DFT results

| crystal | space group | system | theory | remark | result |
|---|---|---|---|---|---|
| platinum cadmium antimonide (Pt7CdSb2) | #139 | - | r2SCAN with the coupling to phonons | - | Sommerfeld coefficient γ in r2SCAN 12.39 mJ/(mol K²) |
| sodium magnesium tin telluride (Na2MgSnTe4) | #121 | - | an independent-particle absorption spectrum (r2SCAN+rVV10, shifted to G0W0's gap) | - | computed height of the onset of absorption above the band gap 0.84 eV; birefringence at 589 nm 0.317; refractive index at 589 nm 2.99 |
| TaNb3V4O20 | Pm | - | a fit to the RPA's screening (on r2SCAN's bands) | - | inverse range of the screening 1.18 Å⁻¹ |
| BaLu2O4 | Pnma | - | PBE0 | - | electronic permittivity 3.85; lowest optical vibration at Γ 50 cm⁻¹; highest vibration at Γ, with the longitudinal shift 585 cm⁻¹ |
| scandium iridium carbide (Sc3IrC4) | #12 | - | DFT-r2SCAN | - | bulk modulus 202 GPa |
| indium aluminum phosphide (InAl3P4) | #215 | - | G0W0@r2SCAN | - | electrons' onset of fast impact ionisation by G0W0 6.23 eV; computed band gap by G0W0, as the ionisation rates use it 2.68 eV; holes' onset of fast impact ionisation by G0W0 5.3 eV; lifetime of electrons 15 eV above the conduction bottom by G0W0 0.48 fs |
| Ni6ZnSb | P-6m2 | - | DFT-r2SCAN | - | formation energy -0.10 eV/atom |
| LuTiO3F | #14 | no spin | DFT-r2SCAN | - | density 7.02 g/cm³; cohesive energy 6.81 eV/atom |
| Cd4OS3 | P-43m | - | DFT-HSE06 | - | volume 22.8 Å³/atom |
| Al4CO4 | #36 | - | r2SCAN+rVV10 | - | shear modulus 72 GPa; Young's modulus 185 GPa |
| Si2(CN2)N2 | #41 | - | DFT-r2SCAN | - | density 2.23 g/cm³; energy above competing phases 85 meV/atom; cohesive energy 5.93 eV/atom |
| vanadium oxide (VO) | #59 | temperature: 300, grain: 20, mass of: V, mass: 24.3 | Boltzmann equation in r2SCAN+U, with V's mass set to 24.3 | without scattering by spins | mean lattice thermal conductivity at 300 K by the Boltzmann equation in r2SCAN+U, with one element's mass changed 109.40 W/(m K); lattice thermal conductivity in its best direction at 300 K by the Boltzmann equation in r2SCAN+U, with one element's mass changed 131.68 W/(m K); lattice thermal conductivity in its worst direction at 300 K by the Boltzmann equation in r2SCAN+U, with one element's mass changed 92.72 W/(m K); ratio of the best direction's lattice thermal conductivity to the worst's at 300 K by the Boltzmann equation in r2SCAN+U, with one element's mass changed 1.42; mean lattice thermal conductivity with one isotope of each element at 300 K by the Boltzmann equation in r2SCAN+U, with one element's mass changed 109.79 W/(m K); lattice thermal conductivity along a at 300 K by the Boltzmann equation in r2SCAN+U, with one element's mass changed 131.68 W/(m K) |
| PbVO3 | P4mm | (110) surface | DFT-r2SCAN | - | ionization energy 4.34 eV |
| Gd4AsSe3 | R-3m | temperature: 300 | DFT-r2SCAN | - | share of the heat-carrying phonons' scattering that is by four-phonon collisions at 300 K by the Boltzmann equation in r2SCAN 15.9 %; free path beyond which half of the heat is carried at 300 K by the Boltzmann equation in r2SCAN 193.7 nm |
| NbO(AsO4) | Pnma | - | DFT-HSE06 | - | computed band gap 3.96 eV |
| copper gallium tin sulfide (CuGaSnS4) | #82 | - | DFT-HSE06 | - | lattice thermal conductivity in its best direction at 300 K by the Boltzmann equation in HSE06 11.83 W/(m K) |
| lead cadmium oxide (Pb2Cd3O7) | #36 | - | r2SCANh | - | volume 13.5 Å³/atom |
| tin selenide (Sn3Se4) | #166 | - | optB86b-vdW | - | computed band gap 0.00 eV |
| cristobalite-type BAsO4 | - | - | DD-RSH-CAM with spin-orbit coupling | - | computed excess of the least direct gap over the band gap by DD-RSH-CAM 0.39 eV |
| Ba6Ag2Zn intermetallic | #69 | - | DFT-r2SCAN | - | net magnetic moment 0.00 μB/atom |
| ScInS3 | Cmc21 | - | HSE06+D3 | - | lattice thermal conductivity along a at 300 K by the Boltzmann equation in HSE06 8.68 W/(m K); lattice thermal conductivity along b at 300 K by the Boltzmann equation in HSE06 1.70 W/(m K); lattice thermal conductivity along c at 300 K by the Boltzmann equation in HSE06 6.25 W/(m K); share of the heat-carrying phonons' scattering that is by four-phonon collisions at 300 K by the Boltzmann equation in HSE06 11.1 %; lattice thermal conductivity in its best direction at 300 K by the Boltzmann equation in HSE06 8.68 W/(m K); free path beyond which half of the heat is carried at 300 K by the Boltzmann equation in HSE06 62.8 nm |
| cesium lanthanum zinc telluride (CsLaZnTe3) | #63 | - | r2SCAN+rVV10 | - | shear modulus 11 GPa; Young's modulus 27 GPa |
| La4Te3 | I-43d | (110) surface | DFT-r2SCAN | - | surface energy 0.76 J/m2 |
| gallium aluminum oxide (GaAlO3) | #33 | - | DFT-r2SCAN | - | net magnetic moment 0.00 μB/atom |
| HfTa3C4 | R-3m | spin-orbit: if heavy | the Boltzmann equation for a metal (r2SCAN, scaled by Ziman's formula, with PBEsol's spin-orbit correction) | - | phonon-limited resistivity at 77 K by Ziman's formula in r2SCAN, with any correction for spin-orbit coupling 4.12 μΩ cm |
| lithium hafnium sulfide (Li2HfS3) | #12 | - | DFT-r2SCAN | - | formation energy -1.74 eV/atom |
| TiP-type ZrAs | - | - | DFT-r2SCAN | - | formation energy -1.33 eV/atom |
| magnesium manganese arsenide (MgMn2As2) | #164 | - | DFT-r2SCAN | - | largest atomic moment 3.98 μB; magnetisation 0.00 T; lead of parallel spins over the best other order -356 meV per magnetic atom |
| Cu2CdSiTe2Se2 | #5 | - | Boltzmann equation in r2SCAN+rVV10 | - | share of the lattice thermal conductivity that is tunnelling between modes in r2SCAN with dispersion forces at 300 K 2.44 %; ratio of the best direction's lattice thermal conductivity to the worst's at 300 K by the Boltzmann equation in r2SCAN 1.28; lattice thermal conductivity in its worst direction at 300 K by the Boltzmann equation in r2SCAN 2.95 W/(m K); mean width of the phonons, as a share of their frequency, in r2SCAN with dispersion forces at 300 K 2.5 %; mean lattice thermal conductivity at 300 K by the Boltzmann equation in r2SCAN 3.49 W/(m K) |
| Cd2SeS | #122 | - | DFT-HSE06 | - | net magnetic moment 0.00 μB/atom |
| magnesium chromium vanadium oxide (MgCrVO4) | #74 | temperature: 300, grain: 50, mass of: O, mass: 64.0 | Boltzmann equation in the hybrid HSE06, with O's mass set to 64 | without scattering by spins | lattice thermal conductivity along b at 300 K by the Boltzmann equation in HSE06, with one element's mass changed 19.10 W/(m K); lattice thermal conductivity along c at 300 K by the Boltzmann equation in HSE06, with one element's mass changed 18.70 W/(m K); mean lattice thermal conductivity in grains of 50 nm at 300 K by the Boltzmann equation in HSE06, with one element's mass changed 7.84 W/(m K) |
| ScPt2 intermetallic | #227 | - | DFT-r2SCAN | - | formation energy -1.01 eV/atom |